r²SCAN ΔSCF on r²SCAN+rVV10 geometries run on Mo(110) slab with a p(2×1) array of O adatoms in threefold-coordinated hollows (½ monolayer), surface Mo atom (bonded to O and 10 Mo, and to Co of the adsorbate; 1.1 Å below the adsorbate-free surface's top heavy atom) beside reacted dicobalt hexacarbonyl tert-butylacetylene (rearranged), at a coverage of 0.55/nm² (remark: its lab check passed, but had no case like this; other products may be lower) finished: core-level Mo 3d5/2 binding energy (from the Fermi level, calibrated to one measured line) = 228.06 eV, core-level Mo 3d5/2 binding-energy shift (relative to the substrate's own line) = 0.16 eV, initial-state part of the Mo 3d5/2 shift (relative to the substrate's own line) = 0.29 eV, final-state (screening) part of the Mo 3d5/2 shift (relative to the substrate's own line) = -0.13 eV